Calculated properties

compound, space group, system, method, remark, result
clean (110) surface of tungsten, -, "reaction MoOCl4 → MoOCl3* + Cl* at a full inhibitor layer of butanethiol (bound by BuSH → C4H9* + S* + ½ H2; 2.7 per nm²), cell footprint 1.48 nm²", r2SCAN+rVV10, "an unconfirmed saddle; the inhibitors move aside, over an unknown barrier", Bader charge on the reacting Mo atom in the transition state 1.90 e; Bader charge on the reacting Cl atom in the transition state -0.67 e
"SiF4 on low-cristobalite SiO2(101) with OSiMe3 and OH densities of 2.4 and 2.4 per nm², respectively", -, "non-dissociative adsorption, θ = 0.61 nm⁻²", r2SCAN+rVV10, "one of several forms of this termination; at best metastable, as a reacted form is lower in r2SCAN+rVV10", shortest H···F hydrogen-bond distance (surface O-H donor) 2.13 angstrom; largest change in Si–F bond distance upon adsorption 0.006 angstrom
Al(CH3CH(CH2)CH3)(CH3)* → Al(CH3)* + CH3CH(CH2)CH3* on the Al-terminated Al3Ta(110) surface, -, -, rev-vdW-DF2, this method missed its lab check; no saddle was found on the path; the top lies below the separated reactants or products, E_max(proposed path) − E(adsorbed reactant) 0.09 eV
Al3Li, "Pm-3m, cubic", "randomly distributed Li vacancies, concentration 23% on the lithium sublattice, 5.8 per 100 sites overall", DFT (PBEsol), -, "RMS atomic displacement from lattice sites 0.04 angstrom; largest principal strain against the perfect crystal at equal volume (in any cell, uncertain by up to 2 points) 0.2 %"
Al vacancy on the Al-terminated (001) surface of Os2Al3-type Ru2Al3, -, "lowest-energy termination, no surface reconstruction", RPBE + transition-state theory with r2SCAN vibrations, the same calculation in r2SCAN missed its lab check on pure metals' adatoms; uses lower magnetic states in which it wasn't relaxed, "base-10 logarithm of the defect diffusion coefficient (cm²/s) at 300 °C -13.7; lg(δD) for surface mass transport, δD in cm³/s, T = 100 °C, stoichiometric crystal -47.8; lg(δD) for surface mass transport, δD in cm³/s, T = 300 °C, stoichiometric crystal -34.3; lg(δD) for surface mass transport, δD in cm³/s, T = 400 °C, stoichiometric crystal -30.5"
gas-phase dissociative ionization e⁻ + HCOOMe → O2CH + CH3⁺ + 2 e⁻, -, parent molecule: methyl formate, B2GP-PLYP-D3(BJ)//ωB97X-D3(BJ), this method's mean absolute error is over its lab check's limit, thermochemical threshold at 0 K 13.65 eV
amorphous Al2O3 with 7.2 F per nm², -, "etch step *AlF2 + *O + HF(g) + H2O(g) → *AlF2-F + *O-H + H2O(g) (HF splitting its H-F bond over AlF2 and O, with H2O as the proton's relay), at a site with one Al that starts bonded to F at 1.65, F at 1.72, O at 1.79 and O at 1.82 Å, 1.11 nm² cell", RPBE//r2SCAN+rVV10, "not checked against measurements; one patch of a glass that a learned potential made; one site of one small amorphous model; other bonds change too; the surface is metastable, as it has a lower form", ΔE (separated reactants → separated products) -0.50 eV; net energy change from separated reactants to separated products at the best site located -1.47 eV; reaction energy from separated reactants to adsorbed products -0.66 eV
free pair of neutral strontium and hafnium atoms, -, "lowest state found, impact parameter b = 0, vs. E_cm", scalar-relativistic LDA, "not checked against measurements; lacks spin-orbit coupling, which matters here", minimum interatomic separation R_min in a collision at 1 eV 2.191 angstrom; minimum interatomic separation R_min in a collision at 3 eV 1.995 angstrom; minimum interatomic separation R_min in a collision at 10 eV 1.738 angstrom; minimum interatomic separation R_min in a collision at 30 eV 1.471 angstrom; minimum interatomic separation R_min in a collision at 100 eV 1.181 angstrom
Rh, "Fm-3m, cubic", chlorine interstitial defect (Cl_i), DFT (r2SCAN), not checked against measurements, "site energy of Cl relative to its most favourable site, E_f − E_f,min 2.42 eV"
Si, "Fd-3m, cubic", "ordered alloy formed by replacing 1 out of every 32 Si atoms with Ge, I-43m Si31Ge cell, zero net charge, [111] tensile loading, transverse and shear stresses relaxed", HSE06 on r2SCAN geometries, on a coarse k-mesh that may miss the band edges, "energy gap E_g at the strain where the r2SCAN stress is largest (top of the filled states to bottom of the empty states, vanishing if the solute adds free electrons or holes) 0.00 eV"
bare NiAl (110) substrate, -, "surface Al atom (bonded to 6 Ni and 3 Al, and to F of the adsorbate; 0.2 Å above the adsorbate-free surface's top heavy atom) beside reacted ClF3 (split into Cl (on Al and Ni) and 3 × F (on Al)), at a coverage of 1.08/nm²", RPBE ΔSCF on r2SCAN+rVV10 geometries, "its lab check passed, but had no case like this; its calibration, in a metal, may not carry over; other products may be lower", "binding energy of the Al 2p3/2 photoemission line (zero at the Fermi level, calibrated using one measured line) 72.68 eV"
SiO2/4H-SiC structure with polar interfaces, -, C atom (bonded to 1 N at 1.54 Å and 3 Si at 1.90 to 1.94 Å; bonded to the added N; 3.7 Å into the 4H-SiC from the interface at the Si face (0001) of 4H-SiC) at a C vacancy with 3 N in place of 3 Si beside it (charge -3; 3.8 Å into the 4H-SiC from the interface at the Si face (0001) of 4H-SiC) in a stack, r2SCAN ΔSCF on HSE06 geometries, atoms' shifts narrowly missed their lab check; one small model of the interface; includes a wider rearrangement of the stack; atoms move off their sites, shift in the carbon 1s core-electron binding energy from its mean inside the pristine 4H-SiC 0.28 eV
interstitial O atom beneath the NbSi2(10-12) surface with Si termination, -, "O coverage 4.9 atoms/nm² (5 per cell), most weakly bound atom at its most stable subsurface site within 2.15 Å of the surface, the rest staying adsorbed", rev-vdW-DF2, -, "lowest of the three O normal-mode frequencies in a rigid host 355 cm-1; O local vibrational mode (LVM) frequency, middle of three, host frozen 402 cm-1; highest of three vibrational eigenfrequencies with only the O atom free to move 680 cm-1"
WC-type ZrTe, -, r2SCAN-optimized geometry, r2SCAN + Boltzmann transport with a constant mean free path, "this method missed its lab check; its Fermi surface is small, so slight doping could change this greatly", "295 K Hall concentration (unsigned, from the mean Hall coefficient) 0.0604 ×10²² cm⁻³; Hall mobility per nm of mean free path at 295 K 6.61 cm²/Vs"
a free-standing (10-10) film of 6 cation layers cut from wurtzite (P63mc) ZnO, -, "in-plane lattice relaxed, with areas as cut, bare", one-shot HSE06 on r2SCAN+rVV10 orbitals and geometries, not checked against measurements; the k-mesh can miss a band edge, depth of the bulk conduction band minimum below the mean vacuum level of the two faces 4.71 eV
Mo(110)-(2×1) with 0.5 ML of O in threefold hollow sites, -, "surface O atom (bonded to 3 Mo, and to Si of the adsorbate; 0.3 Å above the adsorbate-free surface's top heavy atom) beside reacted SiH3(NiPr2) (split into C6H16NSi (on O) and H (on Mo)), at a coverage of 0.89/nm²", r2SCAN ΔSCF on r2SCAN+rVV10 geometries, "its lab check passed, but had no case like this; other products may be lower", "binding energy of the O 1s photoemission line (zero at the Fermi level, calibrated using one measured line) 531.43 eV"
CH3C(C)CH2 adsorbed on the Mo/N-terminated (001) surface of β-Mo2N, -, -, rev-vdW-DF2, -, shortest C–Mo bond length between adsorbate and surface 2.17 angstrom; length of the longest C-C bond within the adsorbed species 1.52 angstrom; longest C-H bond length in the adsorbate 1.11 angstrom
beta-Si3N4, P63/m, "Si on N's site next to interstitial O, charge 0, spin 1/2, on the N site with 3 Si at a mean 1.74 Å, about C1 symmetry, nucleus: Si with 4 N at 1.71 to 1.74 Å, 3.44 Å from the atom with the most spin", DD-PBE0 on HSE06 geometries, this charge is never the stable one, site spin magnetisation (Voronoi-cell integration) 0.002 electrons
O vacancy near the interface of SiO2 on Si3N4, -, "distance to interface 1 = 1.5 Å, in a-SiO2, Si coordination number 2, E_F − E_VBM(a-Si3N4) = 0, μ from the O2 molecule", HISS, one site in one model; the carrier is trapped on other atoms nearby; not checked against measurements, formation energy of the defect with charge q = +1 5.96 eV
4H-SiC, P63mc, "Er on Si's site, on the 2a site with 4 C neighbours at a mean 1.88 Å", G0W0@r2SCAN + r2SCAN relaxation energies, the host's gap may be too narrow; not converged with the cell's size; not checked against measurements; 4f levels left out, (0/1-) level relative to the valence band maximum 0.88 eV
Si30C10O55H30 supercell representing OSG (SiCOH) with 1 terminal methyl per 3 Si, -, "reaction Si-CH3 + H2O → Si-OH + CH4 of one molecule with one Si-CH3 bond, minimum encountered when sampling such bonds", r2SCAN on r2SCAN+rVV10 geometries, the same calculation in r2SCAN+rVV10 missed its lab check on reaction energies; the glass is a bond-switching model, "reaction energy ΔE (from the isolated molecule and bare glass, byproduct released as gas, negative if favorable) -1.52 eV"
amorphous indium gallium zinc oxide with an atomic ratio of In:Ga:Zn = 2:2:1, -, "Ga atom (bonded to 5 O; 3.88 Å from the defect) at interstitial H (charge -1; as H on metal; nearest metals Zn at 1.8 Å, In at 1.8 Å, Ga at 2.5 Å, Ga at 3.1 Å and In at 3.2 Å)", HSE06 on r2SCAN geometries, such values missed their lab check; a learned potential made the glass; usually not the lowest form at this charge, C_Q (e²qQ/h) of ⁷¹Ga 16.5 MHz
amorphous In-Ga-Zn oxide (In:Ga:Zn = 4:2:3), -, "Zn atom (bonded to 4 O; 3.57 Å from the defect) at interstitial H (charge +1; as a hydroxyl; nearest metals Ga at 2.4 Å, Zn at 2.5 Å, In at 2.5 Å, Zn at 2.7 Å and In at 2.7 Å)", HSE06 on r2SCAN geometries, such values missed their lab check; a learned potential made the glass, zinc-67 quadrupolar coupling C_Q 31.5 MHz
"clean (010) face of orthorhombic NiSi (Pnma, shortest axis b)", -, "N atom (bonded to 2 H and N, and to Si of the surface) of intact adsorbed N2H4, at a coverage of 0.89/nm²", r2SCAN+rVV10, "the thin slab distorts; the surface is metastable, as it has a lower form; at best metastable, as a reacted form is lower", d_min(N–H) 1.02 angstrom; maximum bond distance r_max(N–H) 1.03 angstrom; nitrogen–nitrogen bond length 1.46 angstrom; bond length between adsorbate N and surface Si 1.94 angstrom; z coordinate relative to the highest non-hydrogen atom of the slab without adsorbate 1.8 angstrom
AlMe3 adsorbed on bare AlN(10-10), -, "coverage 1.08 per nm², intact", RPA@PBEsol//r2SCAN+rVV10, "not checked against measurements; counts from the monomer, though the vapour can be largely dimers; at best metastable, as a reacted form is lower in r2SCAN+rVV10", "electronic adsorption energy ΔE_ads, exothermic negative -2.65 eV"
amorphous In-Ga-O with In:Ga = 1:1, -, "Ga atom (neighbours O at 1.86, 1.89 and 1.91 Å; nearest metal Ga at 3.13 Å; 1.99 Å from the defect) with the most spin in its sphere at an O vacancy (charge +1; the missing O was bonded to 3 Ga; nearest metals Ga at 2.0 Å, Ga at 2.0 Å, Ga at 2.4 Å, In at 3.4 Å and Ga at 3.7 Å)", LAK on r2SCAN geometries, a learned potential made the glass; it may ionize in a larger cell; this form is never the stable one in HSE06, integrated s spin density within the atom's PAW sphere 0.181 electrons; spin-up minus spin-down p occupancy of the atom's PAW sphere 0.115 electrons; net spin of d character in the atom's projector augmented-wave sphere -0.002 electrons
gaseous CFBr, -, name: bromofluoromethylene, ωB97M-V//ωB97X-D3(BJ), -, spin multiplicity of the ground state 1
monoclinic ZrO2, "P2_1/c, monoclinic", "indium-on-zirconium substitution (In_Zr), total magnetic moment 2 μB for q = +1 and 1 μB for q = 0", HISS, the same atoms are lower as another defect; such values missed their lab check, "vertical optical emission energy, conduction band to defect, charge +1 before capture 3.80 eV"
gaseous TaOF3, -, name: trifluorooxotantalum, ωB97M-V without VV10//ωB97X-D3(BJ), -, μ 1.75 D
"bare Ru(0001) versus methylated amorphous SiO2 (a model of SiOCH), with 2.8 Si-CH3 and 1.4 OH per nm²", -, "initial uptake of (2,4-dimethylpentadienyl)(ethylcyclopentadienyl)ruthenium after the inhibitor acetic acid (100 Pa; a full layer wherever it stays), precursor at 10 Pa", transition-state theory on r2SCAN+rVV10 (no better than guessing on published processes), "this method missed its lab check on sticking probabilities; first steps on ideal surfaces, not a film's selectivity; one patch of a glass that a learned potential made; the slab may have a lower form; this approach missed its lab check on selectivity; uptake on Ru(0001) is rough; uptake on SiOCH may be too low", log10 of the Ru(0001)/SiOCH uptake rate ratio at 150 °C -20.7; log10 of the Ru(0001)/SiOCH uptake rate ratio at 250 °C -17.9; log10 of the Ru(0001)/SiOCH uptake rate ratio at 350 °C -15.7
single Ga atom on free-standing ML 1T-PtS2 with a top-bottom S vacancy pair at the shortest possible separation, -, "relaxed adsorbed position, 46 atoms per periodic cell of the sheet", r2SCAN+rVV10, -, highest occupied eigenvalue aligned to the electrostatic vacuum potential on the atom's side -5.72 eV; LUMO energy relative to the vacuum level on the atom's side -5.14 eV
H3O⁺-mediated Si–N hydrolysis in the SiN_x cluster model Si(OH)3-NHSi(OH)3 in aqueous acid, -, "microsolvated by 3 extra waters, 1 mol/L etchant, associative route", r2SCAN-D4/SMD//B3LYP-D4, this method missed its lab check; the change with temperature is unreliable; ωB97M-V's Si-N barriers are far below those from measured etch rates, log10(k_Eyring/s⁻¹) per bond at 80 °C with 1 mol/L etchant 5.7; log10(k_Eyring/s⁻¹) per bond at 160 °C with 1 mol/L etchant 5.1